Calculated properties

## clean Nb(100), recoil ejection of Nb from the surface, Nb PKA (outermost, 9 Nb–Nb bonds to the surface), E_PKA = 7.7 eV at 0° to the outward normal, 0.87 nm² cell, 0 K, 1 trajectory
r2SCAN molecular dynamics results
displacement of Nb along the outward surface normal after 14.4 fs: 0.57 angstrom
displacement of Nb along the outward surface normal after 26.64 fs: 1.01 angstrom
displacement of Nb along the outward surface normal after 43.04 fs: 1.55 angstrom
displacement of Nb along the outward surface normal after 62.16 fs: 2.08 angstrom
displacement of Nb along the outward surface normal after 80.99 fs: 2.52 angstrom
displacement of Nb along the outward surface normal after 108.39 fs: 3.05 angstrom